DFT results

At the r²SCAN+rVV10 level, the (11-24) facet of LaPdSb (space group P6$_{3}$/mmc) shows a surface energy of 1.1 J/m2.
According to r²SCAN, B2 ScCd (space group Pm-3m) has a density of 5.98 g/cm³, an energy above competing phases of -66 meV/atom, a cohesive energy of 2.87 eV/atom and a states at Fermi level of 0.81 per eV per atom.
At the r²SCAN level, the (110) facet of NaSi$_{2}$N$_{3}$ (space group Cmc2$_{1}$) shows an ionization energy of 4.5 eV.
At the HSE level, CaBr$_{2}$·2H$_{2}$O (space group C2/m) shows a calculated band gap of 5.9 eV.
At the HSE06+D3 level, defect chalcopyrite CdAl$_{2}$Te$_{4}$ shows a calculated least direct gap of 2.66 eV, a calculated band gap with spin-orbit coupling of 2.17 eV, a density of 5.23 g/cm³ and an energy above competing phases of -25 meV/atom. Experiment gives CdAl2Te4 (I-4) a density of 5.1 g/cm³ (defect chalcopyrite (uncertain)).
At the r²SCAN level, tricalcium aluminate (space group I4/mmm) shows a net moment of 0.0 μB/atom.
According to Boltzmann equation in r²SCAN, SrAl4O7 (space group C2/c) has a share of the lattice thermal conductivity that is tunnelling between modes at 300 K by the Boltzmann equation in r2SCAN of 6.68 %, a ratio of the best direction's lattice thermal conductivity to the worst's at 300 K by the Boltzmann equation in r2SCAN of 1.57, a lattice thermal conductivity in its worst direction at 300 K by the Boltzmann equation in r2SCAN of 6.99 W/(m K), a mean width of the phonons, as a share of their frequency, in r2SCAN at 300 K of 1.1 % and a mean lattice thermal conductivity at 300 K by the Boltzmann equation in r2SCAN of 8.36 W/(m K).
At the r²SCAN level, Ca$_{2}$CdO$_{3}$ (space group P-3m1) shows a lattice thermal conductivity in its best direction at 300 K by the Boltzmann equation in r2SCAN of 9.57 W/(m K).
At the GGA-PBEsol level, the (100) facet of B1 hafnium nitride shows a surface energy of 1.7 J/m2.
According to rev-vdW-DF2, BiSbTe2S (space group R3m) has an energy of formation of -0.2 eV/atom.
According to r²SCAN, inverse spinel zinc orthostannate (space group Imma) has a density of 6.40 g/cm³, an energy above competing phases of 17 meV/atom and a cohesive energy of 4.19 eV/atom. Experiment gives Zn2SnO4 (spinel, Fd-3m) a density of 6.393 g/cm³ (X-ray density).
At the r²SCANh level, ordered BeSnSb$_{0.5}$P$_{1.5}$ (space group C2) shows an energy of formation of -0.2 eV/atom.